[MACE-MPA-0 (machine-learned potential)] triclinic Ta4Nb2C2N (space group P1): average volume per atom = 13.9 Å³ per atom
[PBEsol] cubic BaSrGaVO6 (space group F-43m): heat of formation = -2.61 eV/atom
[rev-vdW-DF2] Sn2Ge2S4TeSe3, sheet (remark: doubtful): workfunction = 5.80 eV
[LDA] CsCdI3 (space group Pm-3m): average volume per atom = 40.0 Å³ per atom
[PBEsol] cubic PtAg3(111) (space group Pm-3m), slab thickness = 4.6 Å: mean nearest-neighbor separation = 2.757 angstrom, distance between the top and bottom atomic planes of the slab = 2.423 angstrom, shortest nearest-neighbor distance = 2.757 angstrom
[PBE+D3(BJ)] trigonal Sn2PtS4Se2 (space group P3m1), Se-site Bi (Bi_Se) (next to 3 Pt), on 1 of 8 sublattice sites: a-axis lattice constant = 3.727 angstrom, cell length c = 16.38 angstrom, avg. dopant–NN distance (3 neighbors) = 2.753 angstrom, atomic volume change ΔΩ/Ω_0 = 0.754 %
[PBE] tetragonal KAgIn2Se4 (space group I-4): elastic Debye temperature θ_D = 116.2 K
[PBEsol] hexagonal MnSe(10-10) (space group P63/mmc), slab thickness = 9.8 Å (remark: not the ground state): D(E) averaged from about 0.2 eV below to about 0.2 eV above E_F = 0.585 states/eV per atom, spin polarization near E_F = 11.63 %, maximum site-projected spin moment = 3.734 Bohr magnetons
[PBEsol] Bi2SbAs (space group Pm): theoretical density = 8.464 g/cm^3, mean nearest-neighbor separation = 2.871 angstrom, average distance between Sb and its 6 nearest neighbours = 3.131 angstrom, average distance between As and its 6 nearest neighbours = 3.128 angstrom
[PBEsol] orthorhombic TiAl (space group Pmmm): a-axis lattice constant = 3.034 angstrom, lattice constant b = 3.783 angstrom, cell length c = 8.531 angstrom, theoretical density = 3.807 g/cm^3, mean nearest-neighbor separation = 2.808 angstrom, shortest nearest-neighbor distance = 2.806 angstrom; vs measured: TiAl (P4/mmm): density 3.91 g/cm³
[PBE] cubic TaW(110) (space group Pm-3m), slab thickness = 11.5 Å: D(E) averaged from about 0.2 eV below to about 0.2 eV above E_F = 0.824 states/eV per atom
[MS2] chalcopyrite CuGaSe2 (space group I-42d), (110) surface, 5.9 Å film: EA = 4.71 eV; vs measured: CuGaSe2 (I-42d): electron affinity 4 eV
[PBEsol+D3] tetragonal In2GaAs3(100) (space group I-4m2), slab thickness = 4.2 Å: EA = 3.69 eV
[PET-OMat-S (machine-learned potential)] monoclinic Fe3Ni3Au2 (space group P2/m) (remark: doubtful: the cell and its end members may not have kept one structure): alloy formation enthalpy from the P2/m parent compounds Fe3Ni5 and Fe3Au5 = 56.59 meV per atom
[PBE] wurtzite GaAs(11-20) (space group P63mc), slab thickness = 10.1 Å: surface energy γ = 0.48 J/m²; vs measured: GaAs (F-43m): surface energy 0.87 J/m² ((110) face, fracture energy, fracture experiments)
[PBEsol] monoclinic Mg5Cd2O7 (space group C2/m), neutral O vacancy (V_O) (site 4 of 4), cell size N_atoms = 42: mean outward displacement of first-shell atoms from the defect site = -0.078 angstrom, maximum host-atom displacement Δr_max = 0.731 angstrom
[RPBE] orthorhombic ordered CdSe0.5S0.5(100) (space group Pmn21), slab thickness = 8.6 Å (remark: doubtful: it includes the strain energy of another functional's geometry): surface energy γ = 0.20 J/m²
[PBEsol] NiFe (space group R-3m), (10-10) surface, 5.7 Å film: D(E) averaged from about 0.2 eV below to about 0.2 eV above E_F = 1.135 states/eV per atom, spin polarization near E_F = -71.09 %, maximum site-projected spin moment = 2.848 Bohr magnetons
[PBE] trigonal PdAgCuIn(11-20) (space group P3m1), slab thickness = 9.1 Å: surface energy γ = 0.64 J/m²
[PBE] cubic Hf4CN3 (space group Pm-3m): elastic Debye temperature θ_D = 529.4 K
[optB88-vdW] tetragonal LaSbTe(001) (space group P4/nmm), slab thickness = 9.4 Å (remark: doubtful: it includes the strain energy of another functional's geometry): surface energy γ = 0.44 J/m²
[PBE] InBi (space group P4/nmm), Sn substituting for Bi, under +0.5% of biaxial strain in the (001) plane, 6.25% Sn: D(E) averaged from about 0.4 eV below to about 0.4 eV above E_F = 0.407 states/eV per atom
[PBEsol+D3(BJ)] wurtzite CdSe(11-20) (space group P63mc), slab thickness = 4.3 Å: VBM depth below vacuum = 5.93 eV; vs measured: CdSe (wurtzite, P63mc): ionisation energy 6.62 eV (photothreshold)
[PBEsol] FeNiB, film, in (010) orientation,, film thickness ca. 8 Å, Miller indices {100} in the underlying tetragonal lattice, Pd substitution at the outermost Fe positions: mean nearest-neighbor separation = 2.025 angstrom, vertical height h between the lowest and highest atoms = 6.837 angstrom, nearest-neighbor distance between a substituted site and the rest of the film = 2.091 angstrom
[PBE] GeTe, film, in (11-20) orientation,, approximately 13 Å thick: calculated bandgap energy = 0.67 eV
[PBE+D3(BJ)] 1T-TaS2, 2D form, 4 monolayers: cleavage energy E_cl = 0.62 J/m²
[r2SCAN+rVV10] monoclinic Hf3C2N(100) (space group C2/m), slab thickness = 13.7 Å: workfunction = 2.90 eV
[MACE-MPA-0+D3(BJ) (machine-learned potential)] orthorhombic TiSiO4(010) (space group Cmmm), slab thickness = 12.7 Å: surface energy γ = 1.11 J/m²
[r2SCAN0] wurtzite InN (space group P63mc), (11-20) surface, 5.4 Å film: VBM depth below vacuum = 6.30 eV
[EAM (force field)] hcp Ag(10-10) (space group P63/mmc), slab thickness = 7.5 Å: surface energy γ = 0.66 J/m²; vs measured: Ag (Fm-3m): mean surface energy 1.14 J/m² (crystal-vapor)
[PBEsol] Fe2AsCl, 2D form: D(E) averaged from about 0.4 eV below to about 0.4 eV above E_F = 0.539 states/eV per atom, spin polarization near E_F = 18.52 %, maximum site-projected spin moment = 2.318 Bohr magnetons
[HSE06@PBE] beta-Ga2O3(100), slab thickness = 18.2 Å: calculated bandgap energy = 3.66 eV; vs measured: bulk Ga2O3 (β, C2/m): optical gap 4.7 eV (single crystal, (100) face, UV transmission)